According to r²SCAN+rVV10, Hg2ZnSe3 (Cc) has a crystal elongation from the Wulff construction of 1.01, an equilibrium morphology flatness of 1.012, a dominant facet family's share of the equilibrium crystal shape (ECS) area of 33 %, a mean specific surface energy of the Wulff polyhedron of 0.38 J/m^2, a formation energy of a 5 nm nanoparticle of -0.340 eV per atom and a particle sphericity from the Wulff construction of 0.90.
At the a search for surface states (r²SCAN+rVV10) level, α-Nd$_{2}$S$_{3}$ (remark: 4f levels left out) shows a calculated extent of unoccupied surface states into the band gap of 0.00 eV, a calculated extension of filled surface states into the gap from the valence band edge of 0.00 eV and a calculated portion of the bandgap spanned by surface states of 0.00 eV.
According to r²SCAN+rVV10, In$_{4}$S$_{3}$ (Pnnm, No. 58) has a bulk modulus K of 36 GPa.
According to r²SCAN, Nb$_{2}$SiC (P6$_{3}$/mmc, No. 194) (spin polarization neglected) has an E$_{form}$ of -0.61 eV per atom.